Calculated properties

With DFT-r2SCAN, we obtain for a Ga atom (neighbours O at 1.79, 1.81 and 1.85 Å; H at 1.69 Å; nearest metal Ga at 3.02 Å; 1.69 Å from the defect) at an O vacancy holding one H (charge -1; as H on metal; the missing O was bonded to 2 Ga and 1 Zn; nearest metals Ga at 1.7 Å, Ga at 1.8 Å, Zn at 3.1 Å, Zn at 3.3 Å and In at 3.4 Å) in amorphous InGaZnO4 of low density (5.24 g/cm³) (remark: such values missed their lab check; a learned potential made the glass; metals trap two of the electrons, and in HSE06 such forms are almost never as stable as charge +1) a nuclear quadrupole coupling constant C_Q of ⁷¹Ga of -15.2 MHz and an electric-field-gradient (EFG) asymmetry η of 0.73. With HSE06 on r²SCAN geometries, we obtain for Hf-doped β-Ga2O3 (C2/m, 4.17% of Ga sites substituted, 1.6×10²¹ cm⁻³) (periodically repeated neutral dopants, site with 6 O neighbors and point symmetry m, r2SCAN lattice constants of the pristine host, no SOC) (remark: not checked against measurements) an average energy above the valence band maximum of the Hf d level in the conduction band of 7.15 eV, an E_bottom(Hf d level in CB) − EV of 6.52 eV, an upper edge of the Hf d level in the conduction band relative to the VBM of 7.56 eV, a filling fraction of the Hf d band within the conduction band of 0.0 % and a Hf-projected weight of the Hf d resonance in the conduction band of 53 %. With r²SCAN+rVV10//rev-vdW-DF2, we obtain for the reaction Ru(cymene)(chd)* → Ru(cyclo[C(CH(CH3)2)CHCHC(CH2)CHCH])(chd)* + H* on Ru(0001) (chd: 1,3-cyclohexadiene, cymene: p-cymene) (remark: this method puts whole depositions too far uphill) a reaction energy E_rxn, non-interacting separate adsorbates of -3.14 eV. With scalar-relativistic CCSD(T), we obtain for an isolated neutral S–Y atom pair (lowest-energy electronic solution found, vs. two non-interacting atoms) (remark: not checked against measurements) an energy relative to the separated atoms at R = 1.1 Å of 79.15 eV, an energy relative to the separated atoms at R = 1.3 Å of 33.84 eV, an energy relative to the separated atoms at R = 1.4 Å of 21.58 eV, an energy relative to the separated atoms at R = 1.5 Å of 13.06 eV, an energy relative to the separated atoms at R = 1.6 Å of 6.831 eV and an energy relative to the separated atoms at R = 1.8 Å of -0.604 eV. With DFT (LDA), we obtain for R-stacked bilayer MoSe2 sliding from the AbA BcB to the AbA CaC configuration (compressive normal stress of 0.5 GPa across the layers, letters run bottom to top, capital letters denote anions) (remark: not checked against measurements) a lattice constant a (taken from the isolated layer and kept fixed) of 3.244 Å, a change in the electrostatic potential rise from the vacuum below to the vacuum above of 154.9 mV, a magnitude of ΔP_2D/2 on switching (out-of-plane dipole per unit area) of 0.686 pC/m, a barrier height along the sliding path of 24.53 meV per unit cell, a sliding energy barrier per unit area of 2.691 meV Å⁻² and a peak interlayer shear stress τ_max of 733 MPa. With r²SCAN-D4/SMD//B3LYP-D4, we obtain for the reaction in which Br2 in water oxidizes the germanium–tellurium bond of the GeTe model cluster GeH2(OH)-TeGeH3 (3 additional explicit water molecules, 1 M etchant, stepwise oxidation) (remark: this method missed its lab check; the vibrations don't confirm a saddle) a Gibbs energy of the second transition state relative to the separated reactants (Ge-O forms, Ge-Te breaks and Br-Br breaks, 25 °C) of -62.0 kJ/mol. Calculations on O on C's site in 4H-SiC (P63mc) (4H polytype, charge +1, spin 1/2, on the hexagonal site of C, about Cs symmetry, nucleus: C with 4 Si at 1.88 to 1.89 Å, 4.59 Å from the atom with the most spin) with r²SCAN on HSE06 geometries yield an atomic spin population (Voronoi partitioning) of 0.017 electrons. Calculations on Ce on Al's site in wurtzite AlN (P63mc) (charge +1, no free-carrier scattering, 1e20 defects/cm³) with r²SCAN + T-matrix and Boltzmann transport (remark: this method missed its lab check on dopants that give free carriers) yield an average defect scattering rate of 2 THz phonons from mass contrast alone of 3.1 ns⁻¹, an average defect scattering rate of 3 THz phonons from mass contrast alone of 33 ns⁻¹, an average defect scattering rate of 4 THz phonons from mass contrast alone of 340 ns⁻¹, an average defect scattering rate of 6 THz phonons from mass contrast alone of 120 ns⁻¹, an average defect scattering rate of 8 THz phonons from mass contrast alone of 58 ns⁻¹ and an average defect scattering rate of 12 THz phonons from mass contrast alone of 72 ns⁻¹.